With rVV10, we obtain for PdNb2Te6 (C2/m, #12) an electronic density of states near the Fermi level (within about 0.4 eV) of 0.372 states/eV per atom. Calculations on RhNiAuIn (F-43m) with vdW-DF3-opt1 yield an electronic density of states near the Fermi level (within about 0.4 eV) of 0.652 states/eV per atom. With DFT-LDA, we obtain for YNb2Al4 (I4/mmm) (remark: doubtful: the average over energy may be far from the value at the Fermi level itself, and can even change the other way) an electronic density of states near the Fermi level (within about 0.4 eV) of 0.618 states/eV per atom. With LAK, we obtain for Sn substituting for In in RhPdIn2 (P4/mmm) (1 in 16) an electronic density of states near the Fermi level (within about 0.4 eV) of 0.417 states/eV per atom. With r2SCAN meta-GGA, we obtain for neutral Al_Au in Mg3Y3Au2Al (P-62m, #189) (cell size N_atoms = 27) an electronic density of states near the Fermi level (within about 0.4 eV) of 0.565 states/eV per atom. Calculations on Sb_W (site 2 of 2) in Nb2W2S7Te (P3m1, #156) (1 of 6 replaced) with HSE06+D3(BJ) (remark: doubtful: the cells may differ in a second way, such as a distortion that only some of them made, so their differences needn't come from the stated change) yield an electronic density of states near the Fermi level (within about 0.4 eV) of 0.400 states/eV per atom. Calculations on a neutral Mo vacancy in Ti5MoCu2 (I4/mmm) (32-atom cell) with r2SCAN meta-GGA yield an electronic density of states near the Fermi level (within about 0.4 eV) of 1.313 states/eV per atom. Calculations on MoW7N8 (Imm2) with DFT (PBEsol) yield an electronic density of states near the Fermi level (within about 0.4 eV) of 0.342 states/eV per atom, a maximum phonon frequency at Γ (simulation cell) of 610.4 cm⁻¹ and an alloy formation enthalpy from the P63/mmc parent compounds MoN and WN of 4.893 meV atom⁻¹. Calculations on Rh_Co (6-fold site) in Sc3Co2In4 (P-6, #174) (1 of 6 replaced) with rVV10 yield an electronic density of states near the Fermi level (within about 0.4 eV) of 0.605 states/eV per atom, a near-EF spin polarization of -9.93 %, a total magnetic moment per cell of 1.72 μ_B and a largest local magnetic moment (spin contribution) of 0.702 μ_B. With DFT-LDA, we obtain for Na_Ca (site 1 of 2) in Ca2Al3Si4 (P2_1, #4) (1 of 8 replaced) an electronic density of states near the Fermi level (within about 0.4 eV) of 0.348 states/eV per atom. With r2SCAN meta-GGA, we obtain for Co substituting for Ir in LaIrAl2 (R3m) (1 in 16) an electronic density of states near the Fermi level (within about 0.4 eV) of 0.645 states/eV per atom. Calculations on CoAl6Si2 (P31m, #157) with DFT-LDA yield an electronic density of states near the Fermi level (within about 0.4 eV) of 0.264 states/eV per atom.